| crystal | symmetry | system | method | remark | surface energy [J/m2] |
|---|---|---|---|---|---|
| rhombohedral ordered Ga0.5Al0.5O(0001) slab | R-3m, rhombohedral | - | r2SCAN+rVV10 | - | 1.1 |
| orthorhombic BeGeN2(011) slab | C222, orthorhombic | - | r2SCAN | - | 2.3 |
| double perovskite NaGdMgWO6(001) slab | - | - | r2SCAN | - | 0.9 |
| CaNiAs | I41md | (103) surface, no spin | r2SCAN | - | 1.2 |
| trigonal Zr2TiN3(10-13) slab | P-3m1, trigonal | - | r2SCAN | - | 1.9 |
| rhombohedral Nd2Ru3Pd(01-15) slab | R-3m, rhombohedral | - | r2SCAN | - | 1.7 |
| orthorhombic Ca3SnSe4(010) slab | Pmmm, orthorhombic | - | r2SCAN+rVV10 | - | 0.5 |
| monoclinic SrCu3Si2(101) slab | C2/m, monoclinic | - | r2SCAN | - | 1.0 |
| LaI3 | Cmcm | (011) surface | r2SCAN+rVV10 | - | 0.2 |
| tetragonal Ag3GeTe4(112) slab | I-42m, tetragonal | - | r2SCAN+rVV10 | - | 0.5 |
| tetragonal Hf5Ru3(104) slab | P4/mmm, tetragonal | - | r2SCAN | - | 2.2 |
| orthorhombic BaPbSi2O6(130) slab | Cmcm, orthorhombic | - | r2SCAN | - | 0.8 |
| orthorhombic CsMoN2(110) slab | Pbcm, orthorhombic | - | r2SCAN | - | 0.6 |
| SrCu2GeS4 | P3221 | (01-14) surface | r2SCAN+rVV10 | - | 0.8 |
| ZrBe8Sn7As12P4 | P1 | (101) surface | r2SCAN | may be polar | 0.9 |
| tetragonal Ni6GaSi(113) slab | P4/mmm, tetragonal | - | r2SCAN | - | 2.2 |
| Ti3P-type Ta3Ge(210) slab | - | - | PBEsol | - | 2.6 |
| monoclinic Rb3GeSe3(11-1) slab | C2/c, monoclinic | - | r2SCAN+rVV10 | - | 0.3 |
| monoclinic Sb3Se4(001) slab | C2/m, monoclinic | - | r2SCAN+rVV10 | - | 0.1 |
| orthorhombic CaNiGa4(010) slab | Cmcm, orthorhombic | spin-paired calculation | r2SCAN | - | 1.0 |
| tetragonal iron disilicide(100) slab | P4/mmm, tetragonal | - | r2SCAN | - | 1.9 |
| orthorhombic Fe2Co5Sn(031) slab | Pbam, orthorhombic | - | r2SCAN | - | 1.8 |
| monoclinic SrCa3Ti4O12(12-1) slab | Pm, monoclinic | - | r2SCAN | - | 1.2 |
| hexagonal SrPd5(21-30) slab | P6/mmm, hexagonal | - | r2SCAN | - | 1.4 |
| Bi3Sb | R-3m | (10-14) surface | r2SCAN+rVV10 | perhaps lowered by a distortion | 0.3 |
| monoclinic Ag24NbSb7S32(100) slab | Cm, monoclinic | - | r2SCAN | - | 0.2 |
| Nb2O3 | C2/c | (100) surface | r2SCAN | - | 1.4 |
| orthorhombic TaV3C(101) slab | Pnma, orthorhombic | - | PBEsol | - | 3.2 |
| HfTi3N2 | Amm2 | (031) surface | PBEsol | - | 2.4 |
| MnFeGa | P63/mmc | (21-30) surface | r2SCAN | - | 1.8 |
| tetragonal La3CuN3(110) slab | P4/mmm, tetragonal | - | r2SCAN | - | 0.8 |
| orthorhombic ZrMoMn(010) slab | Imma, orthorhombic | - | r2SCAN | - | 2.3 |